{"compound": "gas-phase dissociative ionization e⁻ + ZnMe(CF3) → ZnMe + CF3⁺ + 2 e⁻", "method": "CCSD(T)//ωB97X-D3(BJ)", "remark": "not checked against measurements", "thermochemical threshold energy at 0 K [eV]": 12.40}
{"compound": "ZrO₂ in the tetragonal P42/nmc structure with Dy replacing 18.8% of the cations, charge-balanced by vacancies on 4.69% of the O sites", "system": "stress-free, one quasi-random Zr26Dy6O61 cell", "method": "r2SCAN+rVV10", "remark": "not checked against measurements; nearer to cubic than to tetragonal", "shortest edge of the pseudocubic cell [Å]": 5.144, "middle edge of the pseudocubic cell [Å]": 5.149, "longest edge of the pseudocubic cell [Å]": 5.151}
{"compound": "the reaction CH3I* → CH3* + I* on Al/Rh-terminated RhAl(110)", "method": "rev-vdW-DF2", "remark": "this method missed its lab check", "activation barrier from the adsorbed reactant [eV]": 0.69, "energy of the transition state relative to the gas-phase reactant [eV]": -0.23}
{"compound": "A15 Mo₃Ir", "method": "hybrid DFT (HSE06)", "remark": "not checked against measurements; the lattice has imaginary phonons at 295 K in one or more functionals", "ballistic conductance per area (across the (001) plane) [×10¹⁵ S/m²]": 0.663, "ballistic conductance per area (across the (110) plane) [×10¹⁵ S/m²]": 0.716, "ballistic conductance per area (across the (111) plane) [×10¹⁵ S/m²]": 0.744, "ballistic conductance per area (mean over all planes) [×10¹⁵ S/m²]": 0.713}
{"compound": "CsCl-type CaPd", "space_group": "Pm-3m", "system": "r2SCAN structure", "method": "r2SCAN + spin-orbit coupling + Boltzmann transport with a constant mean free path", "remark": "the same calculation in r2SCAN missed its lab check", "ordinary weak-field Hall coefficient at 295 K (negative if electron-like) [×10⁻¹⁰ m³/C]": -1.08}
{"compound": "(Y, Gd)-codoped Hf₀.₅Zr₀.₅O₂ in the antipolar Pbca structure (6.25% and 6.25% cation substitution, respectively, with compensating vacancies at 3.12% of O sites)", "system": "stress-free, one quasi-random Hf14Zr14Y2Gd2O62 cell", "method": "r2SCAN+rVV10", "remark": "not checked against measurements", "shortest edge of the pseudocubic cell [Å]": 5.068, "middle edge of the pseudocubic cell [Å]": 5.130, "longest edge of the pseudocubic cell [Å]": 5.260}
{"compound": "Sr substituting for Hf at the 180° domain wall on (100) in ferroelectric orthorhombic (Pca2_1) HfO₂", "system": "with the tetragonal pattern kept and the polar layers in register, charge -2, defect at (0, 0, 0) of the non-polar parent's cell, one defect per 51 Å² of wall", "method": "LDA on r2SCAN+rVV10 geometries", "remark": "not checked against measurements; uncorrected for its images' field, which can attract the wall", "size of its energy difference between the two domains [eV]": 0.009}
{"compound": "Ag", "space_group": "Fm-3m", "system": "Os on Ag's site at the coherent twin boundary on (111)", "method": "DFT (r2SCAN)", "remark": "not checked against measurements", "segregation energy (on the site nearest the fault plane, negative if bound) [eV]": 0.050, "segregation energy (on the lowest site near the fault, negative if bound) [eV]": 0.024}
{"compound": "gas-phase reaction [Zn(SiH3)2]2 → 2 Zn(SiH3)2", "method": "a collision-limit estimate on ωB97M(2)//PBE0-D3(BJ)", "remark": "not checked against measurements", "log10 of an upper bound on the high-pressure rate constant in s⁻¹ (200 °C)": 12.9}
{"compound": "alpha-Al₂O₃", "system": "Cl at the O position, charge +1", "method": "hybrid DFT (HSE06)", "distance from Cl to Al (the 2 nearest Al) [Å]": 2.12, "stretching force constant between Cl and Al (the 2 nearest Al) [eV/Å²]": 10.9, "distance from Cl to Al (the 3rd to 4th nearest Al) [Å]": 2.25, "stretching force constant between Cl and Al (the 3rd to 4th nearest Al) [eV/Å²]": 5.7}
{"compound": "MoSi2", "space_group": "I4/mmm", "system": "C11b structure, in shear on (010) along [100], other stresses relaxed", "method": "DFT (r2SCAN)", "stiffness of the softest long-wavelength acoustic wave (at 14% shear strain) [GPa]": 106.2}
{"compound": "amorphous In-Ga-Zn oxide (In:Ga:Zn = 1:2:1)", "system": "O atom (bonded to 1 Ga and 2 Zn; 2.87 Å from the defect) at an O vacancy (charge +2; the missing O was bonded to 3 Ga; nearest metals Ga at 2.5 Å, Ga at 2.7 Å, Ga at 3.3 Å, Zn at 3.3 Å and Zn at 3.4 Å)", "method": "HSE06 on r2SCAN geometries", "remark": "such values missed their lab check; a learned potential made the glass; includes a lasting rearrangement of the glass", "quadrupole coupling C_Q of ¹⁷O [MHz]": 4.44}
{"compound": "amorphous In-Ga-Zn oxide (In:Ga:Zn = 1:4:1)", "system": "O atom (bonded to 1 In and 2 Ga at 1.83 to 2.16 Å) (the lower in coupling of 2 such), defect-free, quenched sample 1", "method": "r2SCAN with semicore states", "remark": "such values missed their lab check; a learned potential made the glass", "quadrupole coupling C_Q of ¹⁷O [MHz]": 4.07}
{"compound": "InGaZnO₄ quenched into the amorphous state at 270 K ps⁻¹", "system": "In atom (neighbours O at 2.12, 2.15, 2.18, 2.21, 2.28 and 2.28 Å; nearest metal Zn at 3.05 Å; 5.17 Å from the defect) at an O vacancy (charge +1; the missing O was bonded to 2 In and 1 Ga; nearest metals In at 1.1 Å, In at 2.4 Å, Ga at 2.9 Å, Ga at 3.3 Å and Zn at 3.7 Å)", "method": "DFT (r2SCAN)", "remark": "a learned potential made the glass; the structure isn't a minimum in HSE06; this form is never the stable one in HSE06", "net s spin on the atom (in its PAW sphere) [electrons]": 0.001, "net p spin on the atom (in its PAW sphere) [electrons]": 0.001, "net d spin on the atom (in its PAW sphere) [electrons]": 0.000}
{"compound": "α-cristobalite SiO₂(101) surface with 4.9 single silanol groups per nm²", "system": "C atom (bonded to 3 H and Al; C-Al 1.94 Å) of intact adsorbed AlMe2Cl, coverage 0.61 per nm²", "method": "HSE06 ΔSCF on r2SCAN+rVV10 geometries", "remark": "its lab check passed, but had no case like this", "core-level C 1s binding energy (from the vacuum level of the adsorbate-free surface, calibrated to one measured line) [eV]": 288.80}
{"compound": "adsorbate-free In₂O₃(111) in the bixbyite structure", "system": "Cl atom (bonded to 3 In of the surface) of reacted MoO2Cl2 (split into ClMoO2 (on In and O) and Cl (on In)), coverage 0.56 per nm²", "method": "r2SCAN+rVV10", "remark": "other products may be lower", "shortest bond length Cl-In (to the surface) [Å]": 2.59, "longest bond length Cl-In (to the surface) [Å]": 2.81, "height above the adsorbate-free surface's top heavy atom [Å]": 0.7}